compound  space group  method  formation energy [eV/atom]
Sr2MgB2O6  C2/m  HSE06+D3  -3.01